(111) cleavage through a layer of substitutional Ir on Cu sites in Cu [Fm-3m, No. 225] (Ir areal density 4.52 nm⁻², i.e. 1 per 4 in-plane primitive cells, uncharged cell, interlayer spacing 2.06 Å at the cut) was studied in PBEsol on rescaled r²SCAN geometries (remark: not checked against measurements), where its W<sub>sep</sub>(with Ir) − W<sub>sep</sub>(pure) per Ir atom for rigid cleavage equals 0.34 eV, its peak cohesive stress in unrelaxed cleavage, approximated by the stress at r2SCAN's peak-stress opening equals 26.6 GPa and its relative change in peak traction compared with the pure crystal, estimated at the r2SCAN peak opening equals 12.3 %.